Simulation summary

According to DFT (PBE), WC-type NbN (remark: without LO-TO splitting) has a maximum zone-center phonon frequency (no LO-TO splitting) of 514 cm⁻¹.
At the DFT (PBEsol) level, Sc2PBr (space group P4/mmm) (at 12 GPa) shows a unit cell dimension a of 4.551 Å, a unit cell dimension c of 3.127 Å, a density of 5.147 g cm⁻³, a mean distance to the closest neighbouring atom of 2.761 Å, a shortest Sc–neighbor distance in the first coordination shell of 2.761 Å and a largest Sc–ligand distance in the first coordination shell of 2.761 Å.
According to PBE+D3(BJ), TiReS₄ (space group No. 187) has a density of states N(E) averaged over approximately EF ± 0.2 eV of 0.626 states/eV per atom, a spin polarization near the Fermi level of 35.98 % and a largest local magnetic moment (spin contribution) of 0.347 Bohr magnetons.
According to DFT (r2SCAN), Sn₃Ta₃C₄Ge₂ (space group No. 156) (remark: doubtful: it includes the strain energy of another functional's geometry) has a formation enthalpy of 0.48 eV atom⁻¹.